DFT results

the reaction SiIOH* → SiOH* + I* on Si-terminated hexagonal MoSi2(10-11) by optB88-vdW//rev-vdW-DF2 (remark: the same calculation in rev-vdW-DF2 missed its lab check; the saddle has no imaginary mode on a rigid slab; the barrier may be too low, as DFT didn't follow the whole path) -> forward barrier E_a,fwd, referenced to the adsorbed reactant 0.35 eV
rutile SnO2 (space group P42/mnm), interstitial O, charge +1, spin 1/2, about C1 symmetry, nucleus: Sn with 6 O at 2.06 to 2.07 Å, 4.27 Å from the atom with the most spin by DD-PBE0 on HSE06 geometries -> integrated spin magnetization in the atom's Voronoi volume 0.000 electrons
gas-phase dissociative ionization e⁻ + Ru(allyl)Cl(CO)2 → Ru(allyl)Cl(CO)⁺ + CO + 2 e⁻ by B2GP-PLYP-D3(BJ)//ωB97X-D3(BJ) (remark: not checked against measurements) -> thermodynamic threshold (T = 0 K) 9.67 eV
gaseous RuI3, name: ruthenium triiodide by r2SCAN-D4//ωB97X-D3(BJ) -> sextet–quartet electronic energy gap, E(sextet) − E(quartet) 0.15 eV, electronic energy of the doublet relative to the quartet 0.49 eV
oxygen-vacancy–nitrogen complex near the interface of an amorphous HfO2 film on amorphous In3GaZn2O8, a-HfO2 side of interface 2, d = 0.0 Å by DFT (r2SCAN) (remark: one site in one model; a metastable level in HSE06; the glass itself may hold the carrier; the same calculation in HSE06 missed its lab check) -> 0/-1 CTL referenced to the VBM of amorphous In3GaZn2O8 0.87 eV
the reaction MoO2(acac)2(g) + 1/6 O3(g) → Mo(s) + 7/2 CH3CHO(g) + 3 CO(g), acac: acetylacetonate by RPBE//rev-vdW-DF2 (remark: this method missed its lab check, putting depositions too far uphill) -> electronic energy change of the reaction, ΔE 3.93 eV, thermodynamic driving force as ΔG of reaction at 200 °C, each gas at 1 bar -0.78 eV, thermodynamic driving force as ΔG of reaction at 300 °C, each gas at 1 bar -1.67 eV, thermodynamic driving force as ΔG of reaction at 400 °C, each gas at 1 bar -2.54 eV
aqueous cleavage of the Si-Si bond of SiH(OH)-SiH2 in the ring SiH(OH)(SiH2)3 (a cluster model of amorphous silicon) by HF2⁻, with 3 extra explicit water molecules and 1 M etchant, via an associative route by LC-ωPBE-D3(BJ)/SMD//B3LYP-D4 (remark: this method missed its lab check; the change with temperature is unreliable) -> log10 of the reaction rate per bond in 1/s from the Eyring equation at 80 °C with 1 M etchant 3.5
H2S adsorbed on bare Ru(0001), coverage 0.99 per nm², intact by RPA@PBEsol//r2SCAN+rVV10 (remark: this method missed its lab check; at best metastable, as a reacted form is lower in r2SCAN+rVV10) -> ΔE_ads (negative means binding) -0.92 eV
BuPO3H2 adsorbed on bare RuO2(110), undissociated, 0.85 molecules/nm² by vdW-DF2 (remark: at best metastable, as a reacted form is lower in r2SCAN+rVV10) -> shortest interfacial O-Ru bond, adsorbate O to substrate Ru 2.15 Å
gas-phase dissociation [(AlH3)2]⁻ (rearranged) → AlH3⁻ + AlH3 by ωB97M-V//ωB97X-D3(BJ) (remark: not checked against measurements) -> dissociation energy D_0 1.47 eV
α-silicon nitride, Pd_Si, at the 6c position, 4 × N at ⟨d⟩ = 1.74 Å by DFT (r2SCAN) (remark: this charge state isn't settled) -> Bader charge on Pd for defect charge state q = 0 1.06 e, Bader charge on Pd for defect charge state q = -1 0.91 e, Bader charge on Pd for defect charge state q = -2 0.73 e
adsorbed AlHI2 on Al/Ir-terminated IrAl(110) by rev-vdW-DF2 (remark: this method missed its lab check; a bond is so stretched that an adsorbate may be little more than its pieces; some starts fell apart, so it may be short-lived) -> binding energy to the surface (negative if bound) -3.30 eV, formation energy w.r.t. Al(s) + HI(g) + H2(g) -4.72 eV
amorphous ternary oxide containing indium and zinc in a mole ratio of 1 to 1, O atom (bonded to 3 In and 1 Zn at 1.89 to 2.39 Å), non-defective cell, melt-quench realization 4 by DFT (r2SCAN) (remark: such values missed their lab check; a learned potential made the glass) -> C_Q(¹⁷O) 2.35 MHz, EFG asymmetry parameter η 0.88
gaseous RhO(OH), name: hydroxooxorhodium by CCSD(T)//ωB97X-D3(BJ) (remark: not checked against measurements; spin-contaminated) -> vertical ionization potential 9.50 eV, adiabatic ionisation potential (AIP) 9.35 eV
hexagonal lanthana (space group P-3m1), Mo_i by DFT (r2SCAN) -> closest molybdenum–oxygen distance, charge state +6 1.91 Å, closest molybdenum–oxygen distance, charge state +4 2.07 Å, closest molybdenum–oxygen distance, charge state +3 2.14 Å, closest molybdenum–oxygen distance, charge state +2 2.24 Å, closest molybdenum–oxygen distance, charge state +1 2.27 Å, closest molybdenum–oxygen distance, charge state 0 2.30 Å
a free-standing (110) film of 10 cation layers cut from anatase (I41/amd) TiO2, bare by r2SCAN+rVV10 (remark: not checked against measurements) -> in-plane surface stress τ in the direction of the 5.34 Å cell vector (positive in tension) -1.31 N/m, τ_⊥ (surface stress normal to the 5.34 Å cell edge, tension positive) 0.77 N/m, shear surface stress abs(f_12) (axis 1 along the 5.34 Å lattice vector) 0.94 N/m